Compound & Symmetry & Case & Method & Remark & Result \\
\hline
BeZnSeTe & P3m1, no. 156 & - & DFT (PBEsol) & doubtful & static dielectric constant 10 \\
WRuIrCo & Pmmm, no. 47 & on the lattice of NbRuIrCo & DFT (PBEsol) & - & net magnetic moment 0.0 μB/atom \\
Fe$_{4}$SnGe$_{7}$ & Amm2, no. 38 & +2% biaxial strain in the (100) plane, other dimensions held & DFT (PBEsol) & - & mean distance to the nearest neighbour 2.528 Å; shortest distance from Sn to its first shell of neighbours 2.656 Å; longest distance from Sn to its first shell of neighbours 3.225 Å \\
Te$_{2}$SiO$_{6}$ & P2$_{1}$/c, no. 14 & - & DFT (PBEsol) & - & mean electron effective mass 0.97 m_e \\
α-LiAlO$_{2}$ & R-3m, no. 166 & -0.5% uniaxial strain along [0001] & HSE06@PBE & - & calculated smallest direct gap 8.150 eV \\
GeO & - & sheet & DFT (PBE) & - & calculated smallest direct gap 2.953 eV \\
Te$_{3}$MoO$_{12}$ & Cmmm, no. 65 & - & PET-OMat-S (machine-learned potential) & without LO-TO splitting & highest zone-center phonon frequency 874 cm-1 \\
TaWTe$_{4}$ & - & free-standing 2D crystal & DFT (PBE) & - & work function 4.9 eV \\